crystal & symmetry & case & functional & remark & result \\
\hline
triclinic C11H15CuCl2N2O2 & P1, #1 & pressurized to 1 GPa & r²SCAN+D3(BJ) & - & average volume per atom 9.1 Å³/atom \\
rhombohedral AgPSeTe & R3m, #160 & - & HSE06 & doubtful: it includes the strain energy of another functional's geometry & formation energy per atom 0.12 eV atom⁻¹ \\
tetragonal C4HfPV4 & I4/mmm, #139 & - & r²SCAN & - & formation energy per atom -0.29 eV atom⁻¹ \\
cubic Ca3Po4Sr & Pm-3m, #221 & - & mBJ+SOC & - & calculated energy band gap 1.23 eV \\
triclinic C8H21NO4Te & P-1, #2 & - & rVV10 & doubtful & hole effective mass mh* harmonically averaged over directions 3.874 mₑ \\
pre-perovskite O3PbTi & - & pressurized to 5 GPa & HSE06 & - & calculated energy band gap 3.28 eV \\
C8H6Te2 & P21/c & - & rVV10 & - & bulk modulus K 13 GPa \\
hexagonal potassium niobium selenide KNbSe2 & P6_3/mmc, #194 & - & HSE06 & - & formation energy per atom -1.15 eV atom⁻¹ \\
rhombohedral technetium fluoride TcF6 & R-3, #148 & - & rVV10 & - & average volume per atom 13.6 Å³/atom \\
orthorhombic calcium titanium nitride CaTiN2 & Pmmn, #59 & - & LDA & doubtful: it includes the strain energy of another functional's geometry & formation energy per atom -1.78 eV atom⁻¹ \\
Ni3Se & Cmcm & - & HSE06 & - & calculated energy band gap 0.00 eV \\
tetragonal Sc3ZrNi2 intermetallic & P4/mmm, #123 & - & PBEsol & - & lowest ω_opt(Γ) (< 0 if imaginary) 86.08 cm-1 \\